Computed values

r2SCAN meta-GGA run on MgSc2 in P-3m1 finished: modulus of the magnesium nuclear quadrupole coupling e²Qq/h = 8.06 MHz, highest NQR transition frequency for Mg = 2.42 MHz
r²SCAN+U run on MoVSrO6 in P1 finished: modulus of the vanadium nuclear quadrupole coupling e²Qq/h = 6.87 MHz, highest NQR transition frequency for V = 1.47 MHz, electric field gradient Vzz at Mo = 11.8 ×10²¹ V/m², EFG asymmetry parameter η at the Mo site = 0.57, modulus of the molybdenum nuclear quadrupole coupling e²Qq/h = 6.25 MHz, highest NQR transition frequency for Mo = 1.78 MHz